[r2SCAN] Ni2Al3 in P-3m1, free-standing 0.8 nm thick (11-20) film, 4 atomic layers: density of states at the Fermi level = 0.368 states/(eV atom)